First-principles data

Q: What does DFT-PBE give for the (111) facet of Mn (No. 225) (14.2 Å film) (remark: doubtful)?
A: The surface energy per unit area is 2.55 J m⁻².

Q: What does PET-MAD-S 1.6 (machine-learned potential) give for the (001) facet of maslovite (BiPtTe) (6.8 Å film)?
A: The surface energy per unit area is 0.46 J m⁻².

Q: What does PBEsol+D3(BJ) give for the (11-20) surface of Al2PAs (R3m) (17.7 Å film) (remark: doubtful: it includes the strain energy of another functional's geometry)?
A: The surface energy per unit area is 1.15 J m⁻².

Q: What does DFT-PBE give for the (11-20) facet of In4NP3 (No. 160) (6.1 Å film)?
A: The surface energy per unit area is 0.56 J m⁻².

Q: What does DFT-PBE give for the (110) facet of PbAg (No. 221) (10.3 Å film)?
A: The surface energy per unit area is 0.40 J m⁻².

Task: estimate the LAK result for the (100) surface of SrLaGaO4 (I4mm) (5.8 Å film) (remark: doubtful: it includes the strain energy of another functional's geometry).
Answer: surface energy per unit area 1.29 J m⁻²

Task: estimate the DFT-r2SCAN result for the (100) facet of orthorhombic Cu2GeSe3 (No. 44) (7.9 Å film).
Answer: surface energy per unit area 0.34 J m⁻²

Q: What does PET-OMat-S (machine-learned potential) give for the (0001) facet of beta-Ge3N4 (No. 176) (4.6 Å film)?
A: The surface energy per unit area is 2.00 J m⁻².

Q: What does DFT-PBEsol give for the (110) facet of B2 RhY (No. 221) (4.8 Å film)?
A: The surface energy per unit area is 1.28 J m⁻².

Task: estimate the Stillinger-Weber (force field) result for the (10-10) facet of 4H-ZnS (6.7 Å film).
Answer: surface energy per unit area 1.03 J m⁻²

Q: What does DFT-PBE give for the (11-20) facet of Al3AuCo (No. 156) (4.1 Å film) (remark: doubtful: it includes the strain energy of another functional's geometry)?
A: The surface energy per unit area is 1.51 J m⁻².

Q: What does LAK give for the (11-20) facet of ZnCdSSe (No. 156) (8.1 Å film) (remark: doubtful: it includes the strain energy of another functional's geometry)?
A: The surface energy per unit area is 0.42 J m⁻².

Task: estimate the WC result for the (100) facet of BiNaS2 (No. 43) (10.2 Å film) (remark: doubtful: it includes the strain energy of another functional's geometry).
Answer: surface energy per unit area 0.53 J m⁻²

Task: estimate the rev-vdW-DF2 result for the (100) facet of AlSb (No. 119) (5.4 Å film) (remark: doubtful: it includes the strain energy of another functional's geometry).
Answer: surface energy per unit area 0.40 J m⁻²

Task: estimate the MACE-MPA-0 (machine-learned potential) result for the (110) facet of AlFeCo2 (No. 123) (6.1 Å film).
Answer: surface energy per unit area 2.12 J m⁻²

Task: estimate the DFT (LDA) result for the (100) surface of Pt2Mo-type VNi2 (Immm) (5.1 Å film) (remark: doubtful: it includes the strain energy of another functional's geometry).
Answer: surface energy per unit area 3.22 J m⁻²

Q: What does optB88-vdW give for the (001) facet of ReTe2 (No. 205) (13.1 Å film) (remark: doubtful: it includes the strain energy of another functional's geometry)?
A: The surface energy per unit area is 0.83 J m⁻².

Q: What does DFT-PBE give for the (11-20) facet of In2SrP2 (No. 194) (4.1 Å film) (remark: doubtful: it includes the strain energy of another functional's geometry)?
A: The surface energy per unit area is 0.63 J m⁻².

Q: What does DFT-PBEsol give for the (010) surface of AgAlSSe (Cc) (12.5 Å film) (remark: doubtful: it includes the strain energy of another functional's geometry)?
A: The surface energy per unit area is 0.43 J m⁻².

Q: What does rigid-ion Morse (force field) give for the (11-20) facet of CaSrO2 (No. 187) (8.5 Å film)?
A: The surface energy per unit area is 1.14 J m⁻².

Q: What does PET-OMAD-S (machine-learned potential) give for the (010) facet of PdS2 (No. 61) (8.4 Å film)?
A: The surface energy per unit area is 0.66 J m⁻².

Q: What does PET-OMat-S (machine-learned potential) give for the (001) facet of Bi2GaIn (No. 115) (4.8 Å film)?
A: The surface energy per unit area is 0.17 J m⁻².

Task: estimate the DFT-PBEsol result for the (001) facet of TiHfO4 (No. 12) (6.5 Å film).
Answer: surface energy per unit area 0.62 J m⁻²

Q: What does DFT-r2SCAN give for the (010) facet of Ta2AgLiTe6 (No. 12) (7.3 Å film) (remark: doubtful: it includes the strain energy of another functional's geometry)?
A: The surface energy per unit area is 0.50 J m⁻².

Q: What does DFT-PBEsol give for the (110) surface of Mo (Im-3m) (11.1 Å film)?
A: The surface energy per unit area is 3.19 J m⁻².
When Mo (bcc, Im-3m) is measured, the mean surface energy is 2.2 J/m².

Q: What does r2SCAN+D4 give for the (110) facet of ZnMg3O4 (No. 123) (6.3 Å film)?
A: The surface energy per unit area is 1.15 J m⁻².

Task: estimate the RPBE result for the (110) facet of delta-TiH2 (10.8 Å film) (remark: doubtful: it includes the strain energy of another functional's geometry).
Answer: surface energy per unit area 1.60 J m⁻²

Q: What does WC give for the (100) facet of marcasite-type FeSe2 (No. 58) (11.8 Å film) (remark: doubtful: it includes the strain energy of another functional's geometry)?
A: The surface energy per unit area is 1.78 J m⁻².

Q: What does EAM (force field) give for the (001) surface of Co (Fm-3m) (14.0 Å film)?
A: The surface energy per unit area is 2.47 J m⁻².
As measured, Co (Fm-3m) has a mean surface energy of 2.282 J/m² (high temperature, near melting point).

Q: What does DFT-PBE give for the (111) facet of YB6 (No. 221) (7.1 Å film)?
A: The surface energy per unit area is 1.36 J m⁻².

Task: estimate the DFT-PBE result for the (11-20) surface of In5NAs4 (R3m) (8.5 Å film).
Answer: surface energy per unit area 0.29 J m⁻²

Task: estimate the DFT-PBE result for the (100) surface of Hf4N3 (I4/mmm) (9.1 Å film).
Answer: surface energy per unit area 1.56 J m⁻²